First-principles data

- TbBi₂O₄Cl (P4/mmm): DFT-r2SCAN ΔHf -2.24 eV/atom
- SbOCl (P4/nmm): r2SCAN+rVV10 ΔHf -1.31 eV/atom; vs measured: SbOCl (P21/c): formation enthalpy -374 kJ/mol (298.15 K)
- Ba₂P₂S₆ (P2₁/c): r2SCAN+rVV10 ΔHf -1.40 eV/atom
- TiCuSn (P6₃mc): DFT-r2SCAN ΔHf -0.24 eV/atom
- ErRuSi (Pnma): DFT-r2SCAN ΔHf -0.91 eV/atom
- CoIrBe₂ (Fm3̄m): DFT-r2SCAN ΔHf -0.41 eV/atom
- monoclinic LaPt₂Ge₂ (P2₁/c): DFT-r2SCAN ΔHf -1.04 eV/atom
- DyOs₂SiC (Cmcm): DFT-r2SCAN ΔHf -0.60 eV/atom
- ZnIn2Ga2O7 (P63/mmc): DFT-r2SCAN ΔHf -1.77 eV/atom
- BaHo₂PdO₅ (P4/mbm): DFT-r2SCAN ΔHf -3.00 eV/atom
- Lu₃InTe₅ (Pm): r2SCAN+rVV10 ΔHf -1.29 eV/atom
- BaZrSi₃O₉ (P6̄c2): DFT-r2SCAN ΔHf -3.29 eV/atom